{"formula": "Pt(111) under 3% of biaxial compression", "xc": "r2SCAN+rVV10", "remark": "the program warned about an electronic state", "εd − EF of surface-layer Pt [eV]": -2.46}